{"compound": "O3-sodium chromium oxide", "method": "r2SCAN+U", "Cr 3d orbital occupancy per atom": 4.1, "occupied Cr 3d band center relative to the valence band maximum [eV]": -2.17, "O 2p orbital occupancy per atom": 5.1, "occupied O 2p band center relative to the valence band maximum [eV]": -3.34}